Calculated properties

With PBEsol, fully quasi-harmonic, we obtain for HoMg (space group Pm-3m) a mean linear thermal expansion coefficient at room temperature (full QHA, PBEsol) of 15.6 ppm/K.